crystal & symmetry & system & method & remark & result \\
\hline
tetragonal LiSbO$_{2}$ & P4mm, tetragonal & uniaxially strained by +0.8% along [110] & rSCAN & - & calculated direct gap E$_{g}$,dir 1.941 eV \\
monoclinic ordered Sn$_{0.125}$Si$_{0.875}$C & Pm, monoclinic & - & SevenNet-0 (machine-learned potential) & - & E$_{form}$ -0.1 eV atom⁻¹ \\
tetragonal scheelite BiVO$_{4}$ & I4$_{1}$/a, tetragonal & uniaxially strained by +1.5% along [110] & PBE & - & calculated bandgap energy 2.1 eV \\
trigonal LiBS$_{2}$ & P3m1, trigonal & uniaxially strained by +1% along [0001] & SevenNet-l3i5 (machine-learned potential) & - & strain energy per atom 0.629 meV per atom; σ$_{uniaxial}$ (tensile > 0) 1.331 GPa \\
trigonal In$_{2}$GaN$_{2}$Sb & P3m1, trigonal & - & LAK & doubtful: it includes the strain energy of another functional's geometry & E$_{form}$ -0.1 eV atom⁻¹ \\
ScAlN2 & P-3m1 & +0.75% biaxial strain in the (0001) plane & PET-OMAD-S (machine-learned potential) & - & strain energy per atom 1.820 meV per atom; average in-plane stress (tensile positive) 3.962 GPa \\
orthorhombic FePtNi$_{2}$ & Pmmm, orthorhombic & - & WC & - & net magnetic moment μ 1.1 μB/atom \\
orthorhombic Cd$_{2}$HgS$_{3}$ & Imm2, orthorhombic & biaxial ε$_{∥}$ = -0.75%, (001) plane & Stillinger-Weber (force field) & - & strain energy per atom 0.948 meV per atom; average in-plane stress (tensile positive) -0.819 GPa \\